Calculated properties

## amorphous In-Zn oxide (In:Zn = 5:1), O atom (bonded to 3 In; to 4 In without the defect; 3.41 Å from the defect) at interstitial H (charge -1; as H on metal; nearest metals In at 1.7 Å, In at 2.5 Å, In at 3.1 Å, In at 3.3 Å and In at 3.4 Å)
LAK on r2SCAN geometries results
remark: such values missed their lab check; a learned potential made the glass; usually not the lowest form at this charge; includes a lasting rearrangement of the glass
quadrupole coupling C_Q of ¹⁷O: 3.58 MHz

## amorphous In-Ga-Zn oxide (In:Ga:Zn = 5:1:6), O atom (bonded to 1 In and 3 Zn at 1.94 to 2.14 Å), defect-free, quenched sample 6
LAK on r2SCAN geometries results
remark: such values missed their lab check; a learned potential made the glass; the sign means little, as η is near 1
quadrupole coupling C_Q of ¹⁷O: 1.22 MHz